First-principles data

BeCd3S4 (space group I-42m); evGW@r2SCAN; calculated smallest direct gap: 3.102 eV
La2B2O4SeS (space group Cm); DFT (r2SCAN); static permittivity: 9.4
Ta3P5 (space group Cmcm), +3% biaxial strain in the (010) plane; DFT (PBEsol) (remark: doubtful: it relaxed to a cell whose proportions differ from the given one's by over 8%; without LO-TO splitting); top optical phonon: 454 cm⁻¹
TlScF6 (space group R-3), +1.2% uniaxial strain along [0001]; HSE06+BSE; binding energy of the lowest direct exciton: 1.851 eV; energy of the lowest bright exciton: 4.487 eV; refractive index at 589 nm with excitons: 1.687
Li5TaO5 (space group C2/m); hybrid DFT (HSE06); density: 4.620 g/cm³; mean distance to the nearest neighbour: 1.953 Å; lattice constant a: 9.728 Å; lattice constant b: 3.984 Å; lattice constant c: 5.789 Å; β of the conventional cell: 108.7 °
cinnabar (HgS) (space group P3_221); HSE06+D3(BJ); calculated band gap: 2.27 eV [observed: band gap 2.0 eV (red form)]
GaInP2 (space group C2/m); DFT (PBEsol); volume: 22.7 Å³ per atom
Ta2CoRu5 (space group I4/mmm); DFT (PBEsol); density of states within about 0.2 eV of the Fermi level: 1.093 states/eV per atom
CsGeF3 (space group R3c); DFT (PBEsol); calculated smallest direct gap: 4.248 eV
YIn2ScO6 (space group P1), on the lattice of La2YScO6; DFT (r2SCAN); calculated band gap: 2.13 eV
ZrHfSe2Te2 (space group P2/m), on the lattice of ZrTiSe2Te2; HSE06+D3(BJ); density of states within about 0.2 eV of the Fermi level: 0.128 states/eV per atom
Cs2H2S (space group I4/mmm); DFT (PBEsol); mean electron mass: 0.41 electron masses